{"compound": "copper(I) tetracyanoborate", "space_group": "P-43m", "method": "HSE06", "calculated width of the largest electronic gap close to E_F [eV]": 4.837, "calculated HOMO-LUMO gap [eV]": 4.837}